Calculated properties

Cu2AlS3 (Cc) / WC / density of states within about 0.4 eV of the Fermi level 0.510 states/eV per atom
Sr2PdAg3Sb4 (P-4m2) / DFT (r2SCAN) / density of states within about 0.4 eV of the Fermi level 0.366 states/eV per atom
LaPtPdAl2 (P4/nmm), neutral Al vacancy (5-fold site), 30-atom cell / DFT (PBEsol) / density of states within about 0.4 eV of the Fermi level 0.663 states/eV per atom
FeAl5 (I4/mcm) / hybrid DFT (HSE06) / density of states within about 0.4 eV of the Fermi level 0.432 states/eV per atom
Y2SbTe (P4/mmm), Ge on the Sb site (Ge_Sb), 1 in 8 / BEEF-vdW / density of states within about 0.4 eV of the Fermi level 0.368 states/eV per atom
CaMg2Y3 (P4/mmm), Mn on the Mg site (Mn_Mg), 1 in 8 / DFT (PBEsol) / density of states within about 0.4 eV of the Fermi level 1.164 states/eV per atom / spin polarisation near the Fermi level -7.80 % / net spin moment of the cell 0.520 μB / largest spin moment on one atom 3.274 μB
Sr2MgAu4In3 (C222), Li on the Au site (Li_Au) (site 1 of 3), 1 in 12 / HSE12 / density of states within about 0.4 eV of the Fermi level 0.407 states/eV per atom
Nb3W3Al2 (R32) / DFT (r2SCAN) / density of states within about 0.4 eV of the Fermi level 0.927 states/eV per atom
Hf4Ru7Ge6 (Im-3m) / TASK (remark: doubtful: the average over energy may be far from the value at the Fermi level itself, and can even change the other way) / density of states within about 0.4 eV of the Fermi level 0.431 states/eV per atom
NbW2S3Se3 (Cm) / HSE06+D3(BJ) / density of states within about 0.4 eV of the Fermi level 0.242 states/eV per atom
Nb5WCN5 (Cm), neutral N vacancy (V_N) (site 4 of 5), 36-atom cell / DFT (r2SCAN) / density of states within about 0.4 eV of the Fermi level 0.260 states/eV per atom
Mn2Fe2Ni3 (R3m) / optPBE-vdW / density of states within about 0.4 eV of the Fermi level 1.448 states/eV per atom / spin polarisation near the Fermi level -17.94 % / largest spin moment on one atom 2.769 μB